Within r²SCAN, an O atom (bonded to 1 In and 2 Ga; 2.28 Å from the defect) at interstitial H (charge -1; as a hydroxyl; nearest metals In at 2.5 Å, In at 2.6 Å, In at 2.7 Å, Ga at 2.8 Å and Ga at 3.1 Å) in a-InGaO (In:Ga = 2:1) (remark: such values missed their lab check; a learned potential made the glass; metals trap two of the electrons, and in HSE06 such forms are almost never as stable as charge +1; includes a lasting rearrangement of the glass) is found to have a ¹⁷O quadrupole coupling C_Q (eQV_zz/h) of 5.52 MHz and an asymmetry ηQ of the quadrupole coupling tensor of 0.29.
An O atom (bonded to 1 In and 2 Ga; 3.18 Å from the defect) at an O vacancy (charge 0; the missing O was bonded to 1 In and 2 Ga; nearest metals Ga at 1.4 Å, In at 2.0 Å, Ga at 2.7 Å, Ga at 2.9 Å and Ga at 3.3 Å) in a-InGaO (In:Ga = 1:5) was studied in LAK on r2SCAN geometries (remark: such values missed their lab check; a learned potential made the glass), where its ¹⁷O quadrupole coupling C_Q (eQV_zz/h) equals 5.70 MHz.
Within LAK on r2SCAN geometries, an O atom (bonded to 4 In; 2.66 Å from the defect) at an O vacancy holding two H (charge +2; as one H on metal and a hydroxyl; the missing O was bonded to 4 In; nearest metals In at 1.9 Å, In at 2.0 Å, In at 2.4 Å, In at 2.6 Å and In at 3.3 Å) in a-InZnO (In:Zn = 2:1) (remark: such values missed their lab check; a learned potential made the glass; includes a lasting rearrangement of the glass) is found to have a ¹⁷O quadrupole coupling C_Q (eQV_zz/h) of -2.06 MHz.
An O atom (bonded to 3 Ga; 3.74 Å from the defect) at interstitial H (charge -1; as a hydroxyl; nearest metals Ga at 2.3 Å, Ga at 2.4 Å, Ga at 2.4 Å, Zn at 2.7 Å and Ga at 3.1 Å) in amorphous Ga-Zn oxide (Ga:Zn = 5:1) was studied in r²SCAN (remark: such values missed their lab check; a learned potential made the glass; metals trap two of the electrons; includes a lasting rearrangement of the glass), where its ¹⁷O quadrupole coupling C_Q (eQV_zz/h) equals 6.28 MHz and its asymmetry ηQ of the quadrupole coupling tensor equals 0.75.